Calculations on the band of the symmetric Si-O stretch of O bonded to two Si (mixed with the rock of CH3 bonded to Si; motion of the slab's own bonds; 2 modes per cell) at the reacting site after the step O-H* + O-SiMe2(NMe2)* → (O)2SiMe2* + HNMe2 (earlier: SiMe2(NMe2)2 binds at O-H and loses NMe2 as HNMe2) on amorphous SiO2 with 4.1 OH/nm² (supercell cross-section 1.5 nm²) with PBEsol (remark: such values missed their lab check in r2SCAN+rVV10; one small patch, and a learned potential made the glass; the product may have lower forms; less sure, as it couples to atoms that were held) yield an intensity-weighted ⟨ν̃_harm⟩ of 728 1/cm.